Calculations on trigonal Sc2C (P-3m1) (-1.5% equibiaxial strain in (0001)) with HSEsol yield a volume of 17.1 Å³ per atom.